1. orthorhombic Ba₇In₃O₂(110) surface (Cmmm): r²SCAN WF 2.08 eV
2. Y3InN (Pm-3m), (110) surface: r²SCAN WF 2.71 eV
3. tetragonal In₄AsSe₃(100) surface (I4/mmm): r2SCAN+rVV10 WF 4.22 eV
4. orthorhombic Ti₂Ge₃(010) surface (Cmce): r²SCAN WF 4.49 eV
5. orthorhombic CaNiIn₂(010) surface (Cmcm), without spin polarization: r2SCAN+rVV10 WF 2.84 eV
6. hexagonal zirconium thallium carbide(10-12) surface (P6₃/mmc): r²SCAN WF 3.21 eV
7. orthorhombic LaNiIn₄(010) surface (Cmcm), without spin polarization: r2SCAN+rVV10 WF 4.11 eV
8. tetragonal Pd₅Ag₄(301) surface (I4/mmm): r²SCAN WF 4.90 eV
9. hexagonal Ni₆ZnSb(11-20) surface (P-6m2): r²SCAN WF 4.30 eV
10. tetragonal LaYIn₆(111) surface (P4/mmm): r²SCAN WF 3.67 eV
11. SrCdBi2 (I4/mmm), (114) surface: r²SCAN WF 3.63 eV
12. TaNb2C2 (C2/c), (11-1) surface: r²SCAN WF 3.60 eV
13. cubic Laves phase YCo2 (Fd-3m), (111) surface: r²SCAN WF 2.60 eV
14. tetragonal TcCoGe₄(102) surface (I4/mcm), without spin polarization: r²SCAN WF 4.69 eV
15. anilite Cu₇S₄(010) surface: r²SCAN WF 5.38 eV
16. tetragonal MnBe₃(221) surface (P4/mmm): r²SCAN WF 4.54 eV
17. Pt2MnAl (I4/mmm), (112) surface: r²SCAN WF 4.80 eV
18. Fe5Ge2B (I4/mcm), (112) surface: r²SCAN WF 4.50 eV
19. orthorhombic La₂Cu₂Sn(111) surface (Cmmm): r²SCAN WF 3.39 eV
20. monoclinic Sc₄GeTe₄(001) surface (C2/m): r2SCAN+D4 WF 4.90 eV
21. tetragonal LaAu₃In₄(101) surface (P4/mmm): r2SCAN+rVV10 WF 3.76 eV
22. orthorhombic TaNiP₂(102) surface (Pnma), without spin polarization: r²SCAN WF 4.87 eV
23. orthorhombic BaRh(010) surface (Cmcm): r2SCAN+rVV10 WF 2.27 eV
24. monoclinic HfZr₄N(301) surface (C2/c): r²SCAN WF 3.14 eV
25. trigonal Ni₃Be₂Si(10-11) surface (P-3m1), without spin polarization: r2SCAN+rVV10 WF 4.71 eV
26. monoclinic Sc₃Te₂Se₂(31-1) surface (C2/m): r²SCAN WF 3.98 eV
27. Mn3Pt5 (Cmmm), (221) surface: r²SCAN WF 4.95 eV
28. hexagonal BaAu₅(20-21) surface (P6/mmm): r2SCAN+rVV10 WF 3.60 eV
29. monoclinic Ba₂CaGe₂N₂(110) surface (P2₁/m): r²SCAN WF 1.90 eV
30. rhombohedral Pd₃Ge₄(10-11) surface (R-3m): PBEsol WF 4.60 eV
31. cubic Pt₂ZnGa(110) surface (Fm-3m): r2SCAN+rVV10 WF 5.04 eV
32. tetragonal Pd₂Cu₅Ga(111) surface (P4/mmm): r²SCAN WF 4.56 eV